We ran r2SCAN-D4/SMD//B3LYP-D4 with 12 explicit outer waters on the aqueous equilibrium [La(C2H3O2)(H2O)8]²⁺ + C2H3O2⁻ ⇌ [La(C2H3O2)2(H2O)5]⁺ + 3 H2O (ligand, in any protonation state: acetate) (remark: the same calculation in ωB97M-V/SMD missed its lab check; the method's mean absolute error on like measurements is 2.9 log units) and found that its log10 of the stability constant at 25 °C is 2.8.
When [Fe(H2O)6]³⁺(aq) + C6H15NO3(aq) ⇌ [Fe(C6H15NO3)(H2O)5]³⁺(aq) + H2O (ligand, in any protonation state: triethanolamine) is calculated with ωB97M-V/SMD//B3LYP-D4 with no outer waters (remark: this method missed its lab check; the method's mean absolute error on like measurements is 9.3 log units), the log10 of the stability constant at 25 °C is 19.5 and the ΔG°_rxn(25 °C) is -111.4 kJ/mol.
We ran LC-ωPBE-D3(BJ)/SMD//B3LYP-D4 with no outer waters on the reaction [Cu(H2O)6]²⁺ + C6H5O3⁻ ⇌ [Cu(C6H5O3)(H2O)4]⁺ + 2 H2O in aqueous solution (ligand, in any protonation state: maltolate) (remark: the same calculation in ωB97M-V/SMD missed its lab check; the method's mean absolute error on like measurements is 10.4 log units) and found that its log10 of the stability constant at 25 °C is 21.2.
When the aqueous equilibrium [Ag(H2O)5]⁺ + C10H12N2O8⁴⁻ ⇌ [Ag(C10H12N2O8)(H2O)]³⁻ + 4 H2O (ligand, in any protonation state: ethylenediaminetetraacetate) is calculated with PBE0-D3(BJ)/SMD//B3LYP-D4 with no outer waters (remark: the same calculation in ωB97M-V/SMD missed its lab check; the method's mean absolute error on like measurements is 10.0 log units; a structure keeps a stray imaginary mode), the log10 of the stability constant at 25 °C is 21.8.